Simulation summary

## LaY3S4 (space group Cmmm)
DFT (r2SCAN) results
resistivity times mean free path along worst axis: 12.3 ×10⁻¹⁶ Ω m²